Simulation summary

## BaPdSn (P213)
r²SCAN results
total DOS at the Fermi energy calculated with SOC: 0.22 per eV per atom

## Y3Al11 (Immm)
r²SCAN results
atomic volume: 19.3 A^3/atom

## ZrWIr6 (P-6m2)
r²SCAN results
interband ε_2 at 3 eV: 29
interband ε_2 at 5 eV: 17

## Li2SnP2O7 (P-1)
r²SCAN results
electron density-of-states effective mass: 1.0 m0
N_c at 300 K: 2.5e+19 cm^-3
energy separation between the two lowest conduction bands: 0.33 eV
hole eff. mass: 9.6 m0
m_dh*: 13 m0
hole effective density of states (Nv) at 300 K: 1.1e+21 cm^-3

## Mg2Ga8Al (P4/mmm)
r²SCAN results
electronic DOS at the Fermi energy: 0.35 per eV per atom

## Ba5P (P4/mmm)
r²SCAN results
NN Ba–Ba separation: 3.32 Å
NN Ba–P separation: 3.35 Å

## NaLiPbF6 (P-31c)
r²SCAN results
NN Li–F separation: 2.03 Å
NN Pb–F separation: 2.08 Å
NN Na–F separation: 2.32 Å

## MnPtAl (P63/mmc)
r²SCAN results
plasma frequency ω_p: 6.39 eV
rms band velocity at the Fermi level: 8.64 ×10⁵ m/s
bulk resistivity × electron mean free path: 10.9 ×10⁻¹⁶ Ω m²
smallest principal plasma frequency: 6.27 eV
plasma frequency along the direction where it is highest: 6.62 eV
resistivity–mean free path product along the best axis: 9.60 ×10⁻¹⁶ Ω m²

## Y6BiAs3S2 (C2/m)
r²SCAN results
interband ε_2 at 0.5 eV: 8.9
interband ε_2 at 0.75 eV: 2.5
interband ε_2 at 1 eV: 2.3
interband ε_2 at 1.25 eV: 2.0
interband ε_2 at 1.5 eV: 2.9
interband ε_2 at 2 eV: 4.4

## Ba3Ag2Ga2 (C2/m)
r²SCAN results
interband ε_2 at 0.5 eV: 32
interband ε_2 at 0.75 eV: 19
interband ε_2 at 1 eV: 25
interband ε_2 at 1.25 eV: 22
interband ε_2 at 1.5 eV: 16
interband ε_2 at 2 eV: 12

## Sc3Pd4Ga (P4/mmm)
r²SCAN results
wavelength of the dip in reflectivity: 460 nm
dip reflectivity R_dip: 31 %

## C17H10F4N2 (P-1)
r²SCAN+rVV10 results
energy spacing of the two uppermost valence bands: 0.21 eV

## CaYInBr6 (P-31c)
r²SCAN+rVV10 results
V_zz(In): 0.23 ×10²¹ V/m²
asymmetry parameter η of the In EFG tensor: 0.00
magnitude of e²qQ/h at the In site: 4.22 MHz
highest ν_NQR(In): 0.704 MHz
V_zz(Br): -8.88 ×10²¹ V/m²
asymmetry parameter η of the Br EFG tensor: 0.70

## Y2TiNi3Ge4 (P-4m2)
r²SCAN results
V_zz(Y): 2.37 ×10²¹ V/m²
asymmetry parameter η of the Y EFG tensor: 0.79
V_zz(Ti): -0.48 ×10²¹ V/m²
asymmetry parameter η of the Ti EFG tensor: 0.00
magnitude of e²qQ/h at the Ti site: 2.86 MHz
highest ν_NQR(Ti): 0.613 MHz

## LiGaAs2O7 (C2)
r²SCAN shifted to the HSE06 gap results
n(589 nm) at 8° from the a axis: 1.76
RI at 589 nm (close to the ab-plane normal): 1.80
refractive index along the b axis at 589 nm: 1.81

## SrAg2As2 (P4/nmm)
r²SCAN results
reflectivity for light of wavelength 450 nm: 36 %
reflectivity for light of wavelength 550 nm: 34 %
reflectivity for light of wavelength 633 nm: 32 %
reflectivity for light of wavelength 650 nm: 35 %